DFT results

compound	space group	method	electron density of states mass [m_e]	effective density of conduction states at 300 K [per cm³]	distance to the next conduction band [eV]	hole mass [m_e]	hole density of states mass [m_e]	effective density of valence states at 300 K [per cm³]
monoclinic C₈H₁₀Ag₂N₆O₄S	C2/c, #15	r2SCAN+rVV10	9.0	6.8e+20	0.00	3.1	5.6	3.3e+20
cubic LaB₃H₁₂	Fm3̄c, #226	r2SCAN	40	6.3e+21	0.00	1.3	3.6	1.7e+20